- amorphous In-Ga-Zn oxide (In:Ga:Zn = 1:3:2), hydroxyl's O at interstitial H (charge +1): r²SCAN ΔSCF (remark: a learned potential made the glass; some sites include a lasting rearrangement of the glass) scatter (1σ) of the core-level O 1s binding-energy shift (over 35 sites) 0.43 eV
- amorphous oxide of Ga and Zn in the atomic ratio 1:2, Ga atom (with a share of the trapped electrons; neighbours O at 1.88, 2.06, 2.07 and 2.12 Å; nearest metal Zn at 2.47 Å; 1.58 Å from the defect) at an O vacancy (charge 0; the missing O was bonded to 1 Ga and 2 Zn; nearest metals Zn at 1.3 Å, Ga at 1.6 Å, Zn at 2.2 Å, Zn at 3.4 Å and Ga at 3.4 Å): LAK ΔSCF on r²SCAN geometries (remark: not checked against measurements; a learned potential made the glass) core-level Ga 2p binding-energy shift (relative to its element's mean in the defect-free film) -0.19 eV
- m-HfO2, titanium-lithium pair (Ti_Hf–Li_i), charge -1, spin 1, about C1 symmetry, nucleus: O with 3 Hf at 2.09 to 2.18 Å and 1 Ti at 2.19 Å, 2.19 Å from the atom with the most spin: HSE principal ¹⁷O hyperfine value (smallest in size) 1.23 MHz, principal ¹⁷O hyperfine value (middle in size) 2.06 MHz, principal ¹⁷O hyperfine value (largest in size) 3.92 MHz, core-polarization part of the isotropic ¹⁷O hyperfine coupling 0.20 MHz
- Si(100)-(2×1) with one Si–OH and one Si–H on every dimer (same-side OH ordering along the row), reaction O-H* + ZrCp(NMe2)3 → O-Zr(C5H5)(NMe2)2* + HNMe2 (first ligand exchange), periodic cell with a 1.18 nm² cross section: rev-vdW-DF2//r²SCAN+rVV10 (remark: not checked against measurements) adsorption energy before reaction (negative if bound) -1.06 eV, reaction energy (from the separated reactants to the separated products) -1.47 eV, reaction energy (from the separated reactants to the separated products, at the best site found) -1.72 eV, reaction energy (from the separated reactants to the adsorbed products, before desorption) -1.69 eV, desorption energy of the gaseous product 0.23 eV
- wurtzite AlN [P63mc], B on Al's site next to Ge on Al's site, charge -1, atom: Ge with 3 N at 2.00 to 2.05 Å, part of the defect: HSE06 ΔSCF on r²SCAN geometries (remark: such values missed their lab check) core-level Ge 2p binding-energy shift (relative to Ge on Al's site at charge +1) -2.61 eV
- amorphous oxide of In and Zn in the atomic ratio 2:1, In atom (bonded to 6 O; 3.49 Å from the defect) at interstitial H (charge -1; as a hydroxyl; nearest metals Zn at 2.2 Å, In at 2.3 Å, In at 2.4 Å, In at 2.6 Å and Zn at 2.7 Å): LAK on r²SCAN geometries (remark: such values missed their lab check, which had only other elements; a learned potential made the glass; it may ionize in a larger cell; metals trap two of the electrons, and in HSE06 such forms are almost never as stable as charge +1; includes a lasting rearrangement of the glass) quadrupole coupling C_Q of ¹¹⁵In 144 MHz
- IrH(PF3)3 + NH3 → IrH2(NH2)(PF3)3 (gas phase, oxidative addition): PW6B95-D3(BJ)//ωB97X-D3(BJ) (remark: the same calculation in ωB97M-V missed its lab check on activation energies; the saddle lies below the product; strong spin-orbit coupling is left out) activation enthalpy at 298 K (from separated reactants, singlet path) 96.7 kJ/mol
- Mo(110) (clean), band of the symmetric N-H stretch of NH2 bonded to two Mo (2 modes per cell) at the reacting site after the step N2H4 → NH2* + NH2* (N2H4 dissociates at its N-N bond), lateral cell size 1.1 nm²: rev-vdW-DF2 (remark: such values missed their lab check in r2SCAN+rVV10; the product may have lower forms) harmonic wavenumber (intensity-weighted mean) 3298 cm-1
- Ge(100)-(2×1), with one H on each dimer atom, gain peak (mostly the symmetric C-H stretch of CH3 bonded to N; the lower in wavenumber of 2 such) in the infrared difference spectrum (after less before, reacting groups only, field normal to the surface, 20 cm-1 line width) of the step Ge-H* + Hf(NMe2)4 → Ge-Hf(NMe2)3* + HNMe2, 1.3 nm² cell: r²SCAN+rVV10 (remark: not checked against measurements; the product may have lower forms) infrared intensity gained (per cell, as that of one line of the same height) 7.2 km/mol
- Ga-site vacancy with 2 H atoms added, near the interface of Al2SiO5 on (0001) GaN, 3.5 Å deep in GaN, interface 1, Ga-face (0001) GaN/Al2SiO5: HSE (remark: one site in one model; the defect moves or rebonds away from this site; includes a wider rearrangement of the stack; an unsure charge correction; not checked against measurements) binding energy (positive if bound) relative to 2 separate atoms of interstitial H 5.1 Å into the GaN (Fermi level at the VBM of GaN) 1.78 eV
- the reaction AlH(CH3)2* → Al(CH3)2* + H* on Al-terminated Al3Ta(110) precovered with 17.9 Ta per nm², 1.4 nm² cell: harmonic transition-state theory on RPBE//rev-vdW-DF2 log10 of the backward rate constant in s⁻¹ (300 °C, per site at unit coverages) 8.1, log10 of the reaction probability per collision from the gas (300 °C) 0.0
- EtCpH adsorbed on Al/Ru-terminated RuAl(110), EtCpH: 1-ethylcyclopentadiene: detailed balance with unit sticking on rev-vdW-DF2 (remark: this method missed its lab check on binding energies) log10 of the desorption rate constant in s⁻¹ (200 °C) -4.1, log10 of the desorption rate constant in s⁻¹ (300 °C) -0.1, log10 of the desorption rate constant in s⁻¹ (400 °C) 2.7
- reaction Al(iPr-amd)I* → Al(iPr-amd)* + I* on Al-terminated Ni2Al3(10-11), iPr-amd: N,N'-diisopropylacetamidinate: rev-vdW-DF2 Al-I distance in the transition state (breaking bond) 3.08 Å, magnitude of the transition state's imaginary frequency (rigid slab) 66 cm-1, net Bader charge on the adsorbate in the transition state -0.61 e, zero-point correction to the forward barrier 0.01 eV
- quartz (SiO2) [P3_221], sulfur-zirconium pair (S_O–Zr_Si), charge -1, spin 1/2, about C1 symmetry, nucleus: Si with 3 O at 1.63 Å and 1 S at 2.02 Å, 3.37 Å from the atom with the most spin: PBEsol on HSE06 geometries net spin on the atom (in its Voronoi cell) 0.055 electrons
- reaction Pt(PF3)* → Pt* + PF3* on Si-terminated PtSi(011) (axes b < a < c) precovered with 12.7 Pt per nm², simulation cell of 1.58 nm² in the surface plane: harmonic transition-state theory on rev-vdW-DF2 (remark: this method missed its lab check on clean surfaces' barriers; the surface itself rearranges; the layer rearranges into a lower form than its reference; an adsorbed state may be short-lived; the layer has a lower arrangement that the search missed; the barrier may be far too high, as the path may not begin at the reactant's lowest pose; counts from the reactant's rearranged layer; the top may be too high, as its layer is in a higher form than the reactant's; the layer is metastable; only an estimate, as no saddle converged) log10 of the forward rate constant in s⁻¹ (200 °C) 5.3, log10 of the forward rate constant in s⁻¹ (300 °C) 6.5, log10 of the forward rate constant in s⁻¹ (400 °C) 7.3
- InGaZnO4 [P2/m], magnesium-nitrogen pair (Mg_Zn–N_O), no cation disorder, O site with first shell of 2 Ga + 2 Zn at mean distance 2.03 Å, net spin moment 1 μB in charge state 0 and 0 μB in charge state -1: HSE (remark: the pair isn't bound at some charges) transition level above valence band (0/-1) 2.06 eV, transition level below conduction band (0/-1) 0.96 eV